Calculated properties

We ran GGA-PBEsol on SnCd$_{3}$Te$_{4}$ (space group I$\bar{4}$2m, #121) and found that its electron effective mass is 0.24 electron masses. We ran r²SCAN on BeLi$_{2}$Br$_{4}$ (space group I$\bar{4}$2m, #121) and found that its electron effective mass is 0.39 electron masses. We ran LDA on CsMg$_{4}$Sb$_{3}$ (space group P4/mmm, #123) (remark: doubtful) and found that its electron effective mass is 0.31 electron masses. We ran GGA-PBEsol on VCoSi (space group F$\bar{4}$3m, #216) and found that its electron effective mass is 0.33 electron masses.